Simulation summary

TaVW4 (P4/mmm), (110) surface, 8.9 Å film by r2SCAN -> average nearest-neighbor distance 2.648 Å, slab thickness between the outermost nuclei 6.755 Å, minimum nearest-neighbour distance 2.594 Å
In3GaPSb3 (Cm), (010) surface, 6.6 Å film by r2SCAN -> average nearest-neighbor distance 2.604 Å, slab thickness between the outermost nuclei 5.149 Å, minimum nearest-neighbour distance 2.318 Å
BaAuO2(110) surface (No. 12), 20.6 Å slab by r2SCAN -> average nearest-neighbor distance 2.156 Å, slab thickness between the outermost nuclei 19.71 Å, minimum nearest-neighbour distance 1.929 Å
SrS, (001) film, about 15 Å thick, with Cd for the outermost Sr by PBEsol -> average nearest-neighbor distance 2.785 Å, distance between the outermost atomic planes 11.81 Å, distance from a substituent to the closest unsubstituted atom of the slab 2.610 Å
TaPt(001) surface (No. 51), 5.0 Å slab by r2SCAN -> average nearest-neighbor distance 2.728 Å, slab thickness between the outermost nuclei 2.842 Å, minimum nearest-neighbour distance 2.728 Å
Hf2AlC MAX phase (P63/mmc), (10-10) surface, 11.2 Å film by r2SCAN -> average nearest-neighbor distance 2.380 Å, slab thickness between the outermost nuclei 9.807 Å, minimum nearest-neighbour distance 2.186 Å
Sc4FeGa3 (P4/mmm), (110) surface, 4.5 Å film by r2SCAN -> average nearest-neighbor distance 2.598 Å, slab thickness between the outermost nuclei 2.756 Å, minimum nearest-neighbour distance 2.256 Å
Mg2SSe (Pmmn), (010) surface, 16.0 Å film by PBEsol -> average nearest-neighbor distance 2.601 Å, slab thickness between the outermost nuclei 13.64 Å, minimum nearest-neighbour distance 2.520 Å
KAg2PSe4(100) surface (No. 121), 6.8 Å slab by HSE06 -> average nearest-neighbor distance 2.471 Å, slab thickness between the outermost nuclei 6.230 Å, minimum nearest-neighbour distance 2.197 Å
WPd5Cu4(110) surface (No. 123), 7.9 Å slab by r2SCAN -> average nearest-neighbor distance 2.575 Å, slab thickness between the outermost nuclei 6.055 Å, minimum nearest-neighbour distance 2.547 Å
Sc3HfCu2 (P4/mmm), (110) surface, 4.5 Å film by r2SCAN -> average nearest-neighbor distance 2.627 Å, slab thickness between the outermost nuclei 2.339 Å, minimum nearest-neighbour distance 2.564 Å
LaYS2(11-20) surface (No. 166), 5.9 Å slab by r2SCAN -> average nearest-neighbor distance 2.740 Å, slab thickness between the outermost nuclei 4.061 Å, minimum nearest-neighbour distance 2.633 Å
SnGeSeTe(11-20) surface (No. 160), 4.2 Å slab by r2SCAN -> average nearest-neighbor distance 2.676 Å, slab thickness between the outermost nuclei 2.002 Å, minimum nearest-neighbour distance 2.598 Å
CePtSi (I41md), (100) surface, 6.1 Å film by r2SCAN -> average nearest-neighbor distance 2.576 Å, slab thickness between the outermost nuclei 4.391 Å, minimum nearest-neighbour distance 2.363 Å
CaPdNiAl5(010) surface (No. 44), 10.9 Å slab by r2SCAN -> average nearest-neighbor distance 2.499 Å, slab thickness between the outermost nuclei 9.918 Å, minimum nearest-neighbour distance 2.272 Å
Hf3RuZn2, (110) film, about 9 Å thick, with Os for the outermost Ru by PBEsol -> average nearest-neighbor distance 2.736 Å, distance between the outermost atomic planes 7.023 Å, distance from a substituent to the closest unsubstituted atom of the slab 2.631 Å
IrRh4, (110)-oriented film, approximately 8 Å thick, {210} in cubic notation, with copper replacing the outermost rhodium by PBEsol -> average nearest-neighbor distance 2.561 Å, distance between the outermost atomic planes 7.207 Å, distance from a substituent to the closest unsubstituted atom of the slab 2.520 Å
Pd6ZnSi(100) surface (No. 139), 4.0 Å slab by r2SCAN -> average nearest-neighbor distance 2.511 Å, slab thickness between the outermost nuclei 2.955 Å, minimum nearest-neighbour distance 2.376 Å
NbCo2B2(010) surface (No. 36), 19.0 Å slab by r2SCAN -> average nearest-neighbor distance 2.033 Å, slab thickness between the outermost nuclei 17.41 Å, minimum nearest-neighbour distance 1.770 Å
Zn4SSe3(010) surface (No. 8), 3.9 Å slab by HSE06 -> average nearest-neighbor distance 2.326 Å, slab thickness between the outermost nuclei 2.527 Å, minimum nearest-neighbour distance 2.258 Å
MoGaO4(110) surface (No. 109), 4.6 Å slab by r2SCAN -> average nearest-neighbor distance 1.828 Å, slab thickness between the outermost nuclei 4.222 Å, minimum nearest-neighbour distance 1.789 Å
Ti4W (P21/m), (010) surface, 6.9 Å film by r2SCAN -> average nearest-neighbor distance 2.621 Å, slab thickness between the outermost nuclei 4.982 Å, minimum nearest-neighbour distance 2.489 Å
Ba2Se3(110) surface (No. 109), 6.4 Å slab by HSE06 -> average nearest-neighbor distance 2.843 Å, slab thickness between the outermost nuclei 5.463 Å, minimum nearest-neighbour distance 2.374 Å
TiFeSi (Pnma), (010) surface, 5.8 Å film by PBEsol -> average nearest-neighbor distance 2.291 Å, slab thickness between the outermost nuclei 4.159 Å, minimum nearest-neighbour distance 2.231 Å